Calculated properties

Within r2SCAN meta-GGA, a neutral O interstitial in Mg2SSe (space group R3m) (32-atom cell) is found to have a largest displacement magnitude among host-lattice atoms of 0.714 angstrom.

A neutral F vacancy (site 3 of 4) in Na4CuPdF8 (space group P-1) (28-atom cell) was studied in DFT (PBEsol), where its largest displacement magnitude among host-lattice atoms equals 0.756 angstrom.

A neutral Ga interstitial in InGa2Al3N6 (space group Pm) (24-atom cell) was studied in r2SCAN meta-GGA, where its largest displacement magnitude among host-lattice atoms equals 1.372 angstrom.

A neutral Sn interstitial (Sn_i) in SnPtS3Se (space group Ima2, No. 46) (supercell of 24 atoms) was studied in r2SCAN meta-GGA, where its largest displacement magnitude among host-lattice atoms equals 0.093 angstrom.